orthorhombic WMoTa$_2$Si$_8$ (C222) by TPSS (remark: doubtful: it includes the strain energy of another functional's geometry) → formation energy -0.42 eV per atom
trigonal SnVS$_3$Se (P3m1) by DFT (LDA) (remark: doubtful: it includes the strain energy of another functional's geometry) → formation energy -0.57 eV per atom